At the r2SCAN meta-GGA level, ZrNbNi2 (space group Pm) (-2.4% uniaxial deformation along [010]) shows a length of lattice vector a of 3.236 Å, a lattice constant b of 3.877 Å, a c-axis lattice parameter of 5.174 Å, a ρ_calc of 8.121 g/cm³, an average nearest-neighbor distance of 2.544 Å and a shortest bond length from Nb to its first coordination sphere of 2.584 Å.
According to PBE+D3(BJ), Sc2Bi2Te3 (space group R-3m) has a ΔHf of -0.3 eV/atom.
According to r2SCAN meta-GGA, AlBNP (space group P3m1) has a ΔHf of -0.9 eV/atom.
According to DFT-LDA, CoAuNi2Si4 (space group Pm) ((001)-plane biaxial strain: -3%, cell clamped out of plane) has a density of electronic states g(E) within roughly 0.2 eV on either side of the Fermi level of 0.291 states/eV per atom.
At the DFT (PBE) level, Ag5CuSb2 (space group Pmm2) shows a ρ_calc of 9.180 g/cm³, an average nearest-neighbor distance of 2.923 Å, a length of lattice vector a of 4.843 Å, a lattice constant b of 5.920 Å, a c-axis lattice parameter of 5.341 Å and an average nearest-neighbor distance at the 12-coordinate Sb site of 3.019 Å.
According to PET-OMat-S (machine-learned potential), MgZrAgTl (space group F-43m) (remark: without LO-TO splitting) has a highest-frequency Γ mode without LO–TO splitting of 194 cm-1.
At the DFT (PBE) level, Y2CoTiO6 (space group P4/mmm) shows a magnetization M of 0.1 μ_B/atom.
According to GFN1-xTB (tight binding), Sn3Ge5 (space group P3m1) (-1% uniaxial strain along [1-100]) has a strain energy per atom of 0.425 meV/atom and a uniaxial tensile stress (negative in compression) of -0.488 GPa.
At the DFT (PBEsol) level, Mn2SiTeO7 (space group Cm) ((001) biaxial strain, ε = -1.6%) shows an atomic volume of 12 Å³ per atom.
At the revPBE level, LiCa4GaAs4 (space group Cm) shows an effective mass of electrons of 0.14 m_0.
According to DFT-LDA, In2Ga3As3Bi2 (space group R3m) (lattice fixed to that of In2Ga3As3Sb2) has a density of electronic states g(E) within roughly 0.2 eV on either side of the Fermi level of 0.137 states/eV per atom.
At the DFT-LDA level, TaMo5 (space group P2/m) (+3% [010] uniaxial strain, lateral dimensions fixed) shows an average nearest-neighbor distance of 2.681 Å, a shortest bond length from Mo to its first coordination sphere of 2.651 Å and a longest Mo bond length in the first coordination shell of 3.189 Å.
At the DFT (PBE) level, MnCrTi2O6 (space group R3) (remark: not the ground state) shows a maximum site-projected spin moment of 4.134 μB.
According to DFT (PBE), HfWO5 (space group Pm) (+0.75% uniaxial deformation along [100]) has a strain energy per atom of 0.272 meV/atom and a uniaxial tensile stress (negative in compression) of 0.987 GPa.
According to DFT-LDA, In2SbBi (space group P4mm) has an atomic volume of 28 Å³ per atom.
According to DFT (PBEsol), TiWCN (space group R3m) has a density of electronic states g(E) within roughly 0.2 eV on either side of the Fermi level of 0.338 states/eV per atom and an average band velocity magnitude at EF of 6.220 10⁵ m/s.